When orthorhombic Pb1 Pt35 S36 (Pmm2) is calculated with r2SCANh, the enthalpy of formation is -0.60 eV per atom.